First-principles data

The (111) surface of rock-salt HoSe (space group Fm-3m) (ending in half a plane of Se over Ho) was studied in r²SCAN, where its work function φ equals 4.36 eV.